First-principles data

ωB97M-V//ωB97X-D3(BJ) run on Ru(CO)₃ + HI → RuHI(CO)₃ (gas phase, oxidative addition) (remark: this method missed its lab check on transition metals' reaction enthalpies) finished: enthalpy change of the reaction at 298 K = -246.8 kJ/mol, reaction Gibbs free energy (T = 100 °C, p = 1 bar) = -189.4 kJ/mol, reaction Gibbs free energy (T = 200 °C, p = 1 bar) = -173.5 kJ/mol, reaction Gibbs free energy (T = 300 °C, p = 1 bar) = -157.6 kJ/mol, reaction Gibbs free energy (T = 400 °C, p = 1 bar) = -141.6 kJ/mol
harmonic transition-state theory on r2SCAN+rVV10//rev-vdW-DF2 run on Mo(CO)₂* → Mo(CO)* + CO* on the Si-terminated (101̄1) surface of hexagonal MoSi₂ (remark: the same calculation in rev-vdW-DF2 missed its lab check on barriers; only an estimate, as no saddle converged) finished: log10 kb (s⁻¹ per site, unit coverages) at 300 °C = 10.2
r2SCAN meta-GGA run on reduced-density amorphous InGaZnO₄ (ρ = 4.75 g cm⁻³), Ga atom (bonded to 4 O at 1.83 to 1.89 Å), defect-free, quenched sample 6 (remark: such values missed their lab check; a learned potential made the glass) finished: NQCC C_Q for Ga-71 = -18.2 MHz, EFG tensor asymmetry = 0.77
r2SCAN + transition-state theory with a kT/h prefactor run on near-interface N dangling bond with three Ga back bonds for Si₃N₄ on polar-oriented GaN, 0.8 Å into the GaN from interface 2, the N face, (000-1), of GaN against Si3N4, total charge 0, reaction: N-H + H′2 → N-H′ + HH′ (remark: one path at one site in one model; an end point may not be fully relaxed; more than one step, with one saddle converged; not checked against measurements) finished: log10(k_reverse [s⁻¹]) at 125 °C, incl. ZPE = 4.8, log10(k_reverse [s⁻¹]) at 400 °C, incl. ZPE = 8.4
GGA-PBEsol run on B at the Rh Σ3 (112)[11̄0] symmetric tilt GB (fcc), one solute atom per 0.71 nm² (remark: only its sign in r2SCAN was checked against measurements) finished: solute-induced change in the work of separation per solute atom in the Rice-Wang model, lowest-energy site on either fracture surface (negative = embrittling) = 0.26 eV
binary-encounter-Bethe (BEB) theory on Hartree-Fock orbitals with an ωB97M-V threshold run on gaseous ReO3Me, name: methyltrioxorhenium (remark: not checked against measurements; Hartree-Fock's electronic state may differ from DFT's) finished: total electron-impact ionization cross section at 12 eV = 0.00366 Å², total electron-impact ionization cross section at 15 eV = 0.346 Å², total electron-impact ionization cross section at 20 eV = 2.03 Å², total electron-impact ionization cross section at 30 eV = 5.31 Å², total electron-impact ionization cross section at 50 eV = 8.52 Å², total electron-impact ionization cross section at 70 eV = 9.63 Å²
HSE06-D3(BJ)//r2SCAN+rVV10 run on (2×1) dimer reconstruction of silicon (100) bearing one chemisorbed hydrogen atom on each dimer atom, reaction Si-H* + GaEt3 → Si-GaEt2* + C2H6 (ligand exchange on a hydrogen-ended surface), 1.18 nm² cell (remark: its k-points omit Γ, so the gap may be too wide) finished: computed thin-slab band gap including surface states before the reaction = 2.12 eV, highest occupied level of the slab relative to the vacuum level before the reaction = -5.50 eV, E_LUMO − E_vac of the slab before reaction = -3.38 eV, computed thin-slab band gap including surface states at the transition state = 2.12 eV, computed thin-slab Eg including surface states after reaction and desorption of any gaseous byproduct = 2.12 eV, E_HOMO − E_vac of the slab after the reaction step with any gaseous product removed = -5.22 eV
r2SCAN meta-GGA run on C-doped Σ7(111) twist grain boundary in fcc Cu, one solute atom per 1.16 nm² (remark: only its sign was checked against measurements) finished: solute-induced change in the work of separation per solute atom in the Rice-Wang model, solute staying where cleavage leaves it (negative = embrittling) = 0.73 eV, areal change in separation energy caused by the solute, with no solute rearrangement to other sites on the fracture surface = 0.10 J m⁻²
ωB97M-V//ωB97X-D3(BJ) run on the gas-phase dissociation V(NMe2) → V + NMe2 (remark: not checked against measurements; a ground state's spin is unsure) finished: BDE at 0 K = 2.78 eV
r2SCAN meta-GGA run on sphalerite-structure AlN:(Ca,Ti) with 8.33 at.% Ca and 8.33 at.% Ti relative to all cations, stress-free, one quasi-random Al40Ca4Ti4N48 cell (remark: not checked against measurements) finished: ΔE vs. wurtzite (B4) = 51.6 meV per formula unit
rev-vdW-DF2 run on loss of one H atom from adsorbed CH₂NH₂ to the surface, forming CH₂NH* and H*, on Si-terminated TaSi₂(101̄2) (remark: not checked against measurements; the surface itself rearranges) finished: energy change of the surface reaction, each species adsorbed on its own = -0.06 eV
r2SCAN+rVV10//rev-vdW-DF2 run on loss of one H atom from adsorbed SiHF to the Ir(111) surface, leaving SiF* and H* (remark: the same calculation in rev-vdW-DF2 missed its lab check; the saddle is mainly another motion than the bond's breaking) finished: Ea from the adsorbed reactant = 0.03 eV
PBEsol ΔSCF on r2SCAN geometries run on tetragonal rutile SnO₂, substitutional C on the O site, charge +2, atom: O with 1 C at 1.28 Å and 2 Sn at 2.14 to 2.43 Å, 1.3 Å from the defect (remark: such values missed their lab check) finished: ΔEB(O 1s) relative to the perfect crystal = 2.76 eV
r2SCAN+rVV10 run on Ca/Zr co-doped rocksalt AlN with 12.5% Ca and 12.5% Zr on the cation sites, stress-free, one quasi-random Al36Ca6Zr6N48 cell finished: effective coordination number of N = 5.4, average bond length of N = 2.084 Å
HSE06 (relaxed in HSE06) run on oxygen interstitial (O_i) in a-In-Ga-Zn-O with In:Ga:Zn = 1:3:2, at a site where it rests at charge 0 as a peroxide ion, with O bonded to Ga at 1.87 Å, Zn at 2.06 Å, Zn at 2.44 Å, and O bonded to Zn at 1.94 Å, Zn at 1.99 Å (remark: a learned potential made the glass; not checked against measurements, and a related check on crystals missed; the RPA puts such levels lower in energy; one site in one model) finished: charge-state transition level (0/2-) under the CBM = 1.11 eV
rev-vdW-DF2 run on Nb₆Zn₇ in R3̄m, #166 (remark: not checked against measurements) finished: free energy of formation at 200 °C from harmonic phonons = -0.102 eV atom⁻¹, free energy of formation at 300 °C from harmonic phonons = -0.094 eV atom⁻¹, free energy of formation at 400 °C from harmonic phonons = -0.086 eV atom⁻¹
HSE06 hybrid DFT run on V_Se in free-standing monolayer 2H-MoSe₂ (remark: such values missed their lab check) finished: charge-state transition level (1+/0) referenced to the VBM = -0.25 eV, charge-state transition level (1+/0) under the CBM = 2.23 eV, defect level ε(+1/0) with respect to the vacuum level = -5.98 eV, charge-state transition level (0/1-) referenced to the VBM = 1.44 eV, charge-state transition level (0/1-) under the CBM = 0.54 eV, defect level ε(0/-1) with respect to the vacuum level = -4.28 eV
HSE06-D3(BJ)//r2SCAN+rVV10 run on amorphous TiO2 with 4.1 OH per nm², reaction O-H* + HfCl4 → O-HfCl3* + HCl at a full inhibitor layer of bis(dimethylamino)dimethylsilane (bound by SiMe2(NMe2)2 + H* → SiC4H12N* + C2H7N; 2.0 per nm²), 1.46 nm² cell (remark: not checked against measurements; one patch of a glass that a learned potential made; the separated products may be too high) finished: reaction energy to the fully separated products, referenced to the separated reactants = -0.34 eV
CCSD(T)//ωB97X-D3(BJ) run on gas-phase bond fission of SiBr₃ yielding SiBr₂ + Br (remark: not checked against measurements) finished: BDE at 0 K = 2.10 eV
r2SCAN+rVV10 run on Ba-substituted anatase TiO₂ with 1 Ba on the Ti sublattice and 1 vacancy on the O sublattice per 16 f.u., lowest arrangement found, stress-free, space group P1, the ideal anatase cell's axes a ≤ b (remark: not checked against measurements; the anatase cell is partly reconstructed; functionals disagree on whether it's polar; includes local shifts around the defects) finished: mean polar off-centring of titanium along the a axis = 0.006 Å, mean polar off-centring of titanium along the b axis = 0.043 Å, polar displacement parallel to c averaged over titanium sites = 0.042 Å
HSE06 hybrid DFT run on cubic diamond (C), substitutional Al, charge 0, spin 1/2, about C3v symmetry, nucleus: C with 4 C at 1.54 Å, 2.73 Å from the atom with the most spin, mean of 3 alike finished: principal ¹³C hyperfine coupling constant of smallest magnitude = -2.49 MHz, middle principal component of the carbon-13 HFC tensor (ordered by magnitude) = -3.97 MHz, ¹³C hyperfine tensor eigenvalue with the largest absolute value = -4.32 MHz, core-polarization contribution to the ¹³C isotropic hyperfine coupling constant = 0.01 MHz
r2SCAN-D4//ωB97X-D3(BJ) run on gas-phase dissociative electron attachment e⁻ + MoO2Et → MoO2⁻ + C2H5 (remark: not checked against measurements) finished: thermochemical threshold at 0 K = 1.03 eV
HSE06 hybrid DFT run on interstitial hydrogen in amorphous gallium zinc oxide (Ga:Zn = 1:1), 162-atom sample no. 8, Fermi level at the conduction band minimum, against ½H2 (remark: a learned potential made the glass; not checked against measurements) finished: defect formation energy at the lowest-energy site, q = +1 = -0.48 eV, E_form at the most stable site (q = -1, hydride only for q = -1) = 0.43 eV, ΔEf of OH adjacent to two trapped electrons at its lowest-energy site (q = -1) = 0.60 eV
ωB97X-D3(BJ) run on gaseous OSiMe3⁺, singlet, rearranged, cation of: trimethylsiloxyl radical finished: shortest C–H distance = 1.097 Å, shortest Si–C distance = 1.816 Å, Si–O interatomic distance = 1.573 Å
TASK on r2SCAN geometries run on InAs (space group F-43m) doped with 5.6×10²⁰ cm⁻³ Si occupying 3.12% of the In sublattice, periodic array of neutral dopants, at the undoped r2SCAN+rVV10 lattice, no spin-orbit coupling (remark: not checked against measurements) finished: energy shift of the top of the valence band on doping, with the cores of the host atoms lined up = -0.059 eV, VBM spectral weight = 97 %, fraction of the valence band edge state on silicon = 0.3 %, energy shift of the bottom of the conduction band on doping, with the cores of the host atoms lined up = -0.137 eV, Bloch spectral weight of the CB edge = 95 %, silicon character of the conduction band edge = 2.6 %
r2SCAN ΔSCF on r2SCAN+rVV10 geometries run on amorphous Al₂O₃ surface at a coverage of 7.2 OH per nm², Si atom (bonded to 3 Cl and Si, and to O of the surface) of intact adsorbed Si2Cl6, coverage 0.90 per nm² (remark: its lab check passed, but had no case like this; one small patch, and a learned potential made the glass; the surface is metastable, as it has a lower form; a bond of the surface opens) finished: Si 2p3/2 core-electron binding energy (CEBE) from the adsorbate-free substrate's vacuum level on a scale anchored to one measured line = 107.91 eV
PBEsol + Boltzmann transport with a constant mean free path run on W₃NiB₃ in Cmcm, #63, r2SCAN structure, axes a < b < c (remark: the same calculation in r2SCAN missed its lab check) finished: Hall carrier concentration nH at 295 K (from the magnitude of the mean RH) = 3.06 ×10²² cm⁻³, Hall mobility μH at 295 K per nanometer of mean free path = 1.40 cm² V⁻¹ s⁻¹
r2SCAN ΔSCF on r2SCAN+rVV10 geometries run on fluorinated wurtzite ZnO(10-10), with 11.9 F per nm², surface Zn atom (bonded to 3 O and F; 2.6 Å below the surface's top heavy atom; one of 4 alike) (remark: its lab check passed, but had no case like this; the surface is metastable, as it has a lower form) finished: ΔEB(Zn 2p3/2) relative to the substrate line = 0.04 eV, initial-state contribution to the substrate-referenced zinc 2p3/2 binding-energy shift = -0.24 eV, screening component of the substrate-referenced zinc 2p3/2 binding-energy shift = 0.28 eV
RPBE//rev-vdW-DF2 run on adsorbed layer of PF₃ on Si-terminated NiSi₂(111), 1.15 nm² cell (remark: not checked against measurements) finished: E_ads per adsorbate at 1.7 nm⁻² (average, negative = bound) = 0.38 eV, E_ads per adsorbate at 2.6 nm⁻² (average, negative = bound) = 0.35 eV
DFT-LDA run on a 3-layer stack of H-MoTe2 in AbA CaC AcA stacking, sites lettered from the bottom, anions in capitals (remark: not checked against measurements) finished: out-of-plane distance between the interfacial atomic planes of layers 1 and 2 from the bottom = 3.339 Å, out-of-plane distance between the interfacial atomic planes of layers 2 and 3 from the bottom = 3.282 Å
PBE0-D3(BJ)/SMD//B3LYP-D4 with no outer waters run on the aqueous equilibrium [Ru(H2O)6]³⁺ + C2H6O2 ⇌ [Ru(C2H6O2)(H2O)4]³⁺ + 2 H2O, ligand, in any protonation state: ethylene glycol (remark: the same calculation in ωB97M-V/SMD missed its lab check; the method's mean absolute error on like measurements is 8.8 log units) finished: binding constant expressed as log10 K at 25 °C = 1.9
HSE06//r2SCAN+rVV10 run on clean p(2×2)-reconstructed Ge(100) surface with asymmetric (buckled) dimers after uptake of 4.7 H atoms/nm², removal of one surface atom as GeH2(g), 1.28 nm² cell (remark: not checked against measurements; an upper bound) finished: energy of removal at the most favourable site found, using surface ligands where any are needed = 4.74 eV